HSE gives N on O's site next to S on O's site in monoclinic HfO2 (P21/c) (remark: N_O–S_O(+7) has rearranged away from the named sites; N_O–S_O(+7) may not be converged; the host may rearrange around N_O(+3); a level of N_O–S_O may be missing) a pair binding energy (energy released on pairing) for (N(O)-S(O))[+7] from N(O)[+3] + S(O)[+4] of 1.21 eV.
r2SCAN+rVV10 predicts that the (1 1 -1) face of Cu2CdGeTe2Se2 (C2) (Ge termination above CdTeSe, from the bulk band edges) has an ionization energy of 5.11 eV.
r2SCAN with HSE06 band edges gives a Co(Ga) center in Na8Ga2O7 (P2_1/c) (reduced coordinates (0.19, 0.72, 0.15), position 4e) a luminescence band width at 300 K for capture of an electron by the defect with charge +1 of 0.65 eV.
r²SCAN predicts that the (0 0 1) face of Hf4CoP (P4/mcc) (half a layer of CoP termination above 4 Hf) has an electron work function of 3.98 eV.
r2SCAN with HSE06 band edges predicts that a C(N) center in Zn2GeSiN4 (I-4) (in equilibrium with the host's decomposition products) has a formation energy E_f of the defect with charge +3 for a Fermi level at the top of the valence band of 1.85 eV, a formation energy E_f of the defect with charge +2 for a Fermi level at the top of the valence band of 1.97 eV, a formation energy E_f of the defect with charge +1 for a Fermi level at the top of the valence band of 2.38 eV, a formation energy E_f of the defect with charge 0 for a Fermi level at the top of the valence band of 2.88 eV and a formation energy E_f of the defect with charge -1 for a Fermi level at the top of the valence band of 4.70 eV.
HSE predicts that vanadium at the U position in PbUO2(SeO3)2 (Pmc2_1) has a charge-state transition level (-1/+1) referenced to the VBM of 0.77 eV and a charge-state transition level (-1/+1) under the CBM of 2.78 eV.
r2SCAN+rVV10 with HSE06 band edges gives a Sb(La) center in LaSb3Te6 (P2_1/m) (at the allowed chemical potentials that minimize its formation energy) (remark: further charges may be stable) a formation energy with the Fermi level at midgap of 0.09 eV.
r2SCAN+rVV10 with HSE06 band edges gives a Zn(i) center in 2H-molybdenum(IV) sulfide (P6_3/mmc) (remark: further charges may be stable) a charge-state transition level (+1/+2) referenced to the VBM of 0.53 eV, a charge-state transition level (+1/+2) under the CBM of 0.94 eV, a charge-state transition level (0/+1) referenced to the VBM of 0.85 eV and a charge-state transition level (0/+1) under the CBM of 0.62 eV.
HSE predicts that the (0 0 1) face of silver(I) disulfate (Ag2S2O7) (P-1) (O termination above Ag, from the bulk band edges) has an ionization energy of 7.67 eV.
HSE gives the H(i)–V(Zn) pair in indium gallium zinc oxide (InGaZnO4) (P2/m) (alloy in an ordered configuration) (remark: the host may rearrange around v_Zn–H_i(+1); the host may rearrange around v_Zn(0)) a pair binding energy (energy released on pairing) for (V(Zn)-H(i))[+1] from V(Zn)[0] + H(i)[+1] of 1.70 eV.
r²SCAN gives the (0 1 1) face of Rb2BiMoO4(PO4) (Ibca) (Rb termination above BiO) a surface energy per unit area of 0.39 J/m².
r²SCAN gives the (10-11) face of Ta2GaC (R3m) (Ta termination above C and, on the other side, Ta termination above Ga) an average surface energy of 2.81 J/m² and a mean surface stress (f_xx + f_yy)/2 (tension positive) of 1.6 N/m.